| Crystal | Symmetry | Case | Method | Remark | Computed band gap [eV] | expt. |
|---|---|---|---|---|---|---|
| MgCdPb2N4 | I-4 | - | HSEsol+SOC | - | 0.2 | - |
| ordered Ga0.5Al0.5N | P3m1 | - | WC | - | 2.9 | - |
| Zn3Al2O6 | R3m | on the lattice of Zn3Ga2O6 | DFT (PBEsol) | - | 1.6 | - |
| ordered AlTlS0.5Se1.5 | P3m1 | (0001)-plane biaxial strain: -1% | HISS | - | 0.4 | - |
| FeNiSe2 | P-4m2 | - | hybrid DFT (HSE06) | not the ground state | 0.0 | - |
| Al2Se5 | C2/m | -2% [010] uniaxial strain | DD-r2SCANH | - | 2.4 | - |
| GaB2P2Sb | P3m1 | pressure: 10 GPa | DFT (LDA) | - | 0.0 | - |
| frankdicksonite (barium difluoride) | - | (001)-plane biaxial strain: -3% | AM05 | - | 7.1 | unstrained BaF2 (Fm-3m): band gap = 10.6 eV |
| Cd2Zn3O5 | I-4m2 | - | WC | doubtful: the gap is so narrow that the bands may be crossed or inverted | 0.1 | Cd0.4Zn0.6O (alloy, wurtzite, P63mc): optical gap = 2.95 eV (direct, electrodeposited polycrystalline film, optical transmission) |
| PtSnS4 | P-3m1 | +1.5% [1-100] uniaxial strain | HSE06+D3(BJ) | - | 1.5 | - |
| Mg2SnSe4 | I-42m | - | r2SCAN+SOC | - | 2.1 | - |
| ZrHf2CN2 | P3m1 | - | DFT (LDA) | - | 0.0 | - |